When a neutral B atom on Si's site in H-terminated 3C-SiC(001)-(2×1) (1.52 nm² cell) is calculated with RPBE//r²SCAN+rVV10 (remark: r2SCAN+rVV10 missed its lab check; a carrier lies partly on the slab's underside; may include the trapping of the dopant's carrier), the E$_{seg}$, 9th → 1st (outermost) layer (negative if favorable) is -1.09 eV, the E$_{seg}$(9→3), inter-row site, negative = favourable is 0.25 eV and the E$_{seg}$(L9→L1), that site's H going to ½ H$_{2}$(g), negative if favourable is -1.38 eV.
We ran r2SCAN on sulfur at the coincidence-lattice interface of copper (111) with the (0001) face of β-phase Si$_{3}$N$_{4}$ (one solute atom per 0.50 nm², matched at 9:1 surface cells, rotated by 0°, Si3N4 strained by -0.3% and -0.3%) (remark: this method missed its lab check; an idealized interface, with no sites tried inside the Si3N4; the conductor would break within itself first; the fracture surfaces are metastable; holds only for this coverage, as the guest rebuilds the face; includes a transfer of charge that parted faces wouldn't have) and found that its Rice-Wang change in work of separation per solute atom, solute on the Si$_{3}$N$_{4}$ fracture surface (negative if embrittling) is -0.54 eV and its W$_{sep}$(segregated) − W$_{sep}$(clean) per unit area, solute on the Si$_{3}$N$_{4}$ fracture surface is -0.17 J m⁻².